Simulation summary

Formula, System, Functional, Remark, Result
amorphous Ga-Zn-O with Ga:Zn = 1:5, "O atom (bonded to 1 Ga and 3 Zn; 3.04 Å from the defect) at interstitial H (charge -1; as a hydroxyl; nearest metals Ga at 2.2 Å, Ga at 2.5 Å, Zn at 2.6 Å, Zn at 2.6 Å and Zn at 2.9 Å)", HSE06 on r²SCAN geometries, "such values missed their lab check; a learned potential made the glass; it may ionize in a larger cell; metals trap two of the electrons, and in HSE06 such forms are almost never as stable as charge +1", ¹⁷O NMR quadrupolar coupling parameter C_Q 3.32 MHz
amorphous In-Zn-O with In:Zn = 5:1, "O atom (bonded to 4 In; 2.69 Å from the defect) at interstitial H (charge -1; as H on metal; nearest metals In at 1.8 Å, In at 1.9 Å, In at 3.0 Å, In at 3.5 Å and Zn at 3.6 Å)", r2SCAN, such values missed their lab check; a learned potential made the glass; usually not the lowest form at this charge, ¹⁷O NMR quadrupolar coupling parameter C_Q -1.76 MHz; EFG tensor asymmetry 0.32
amorphous In-Ga-O with In:Ga = 2:1, "O atom (bonded to 2 In and 1 Ga; 2.69 Å from the defect) at interstitial H (charge -1; as H on metal; nearest metals Ga at 1.6 Å, In at 2.1 Å, Ga at 3.0 Å, Ga at 3.1 Å and Ga at 3.4 Å)", HSE06 on r²SCAN geometries, such values missed their lab check; a learned potential made the glass; usually not the lowest form at this charge, ¹⁷O NMR quadrupolar coupling parameter C_Q 4.85 MHz
amorphous In-Ga-Zn oxide (In:Ga:Zn = 1:1:4), "O atom (bonded to 4 Zn; 3.17 Å from the defect) at an O vacancy with one H 2.1 Å away (charge -1; as H on metal; the missing O was bonded to 1 Ga and 2 Zn; the metals nearest to the vacant site are Ga at 1.5 Å, Zn at 1.6 Å, Zn at 1.9 Å, Ga at 3.3 Å and Zn at 3.4 Å)", HSE06 on r²SCAN geometries, "such values missed their lab check; a learned potential made the glass; it may ionize in a larger cell; metals trap two of the electrons, and in HSE06 such forms are almost never as stable as charge +1", ¹⁷O NMR quadrupolar coupling parameter C_Q 1.39 MHz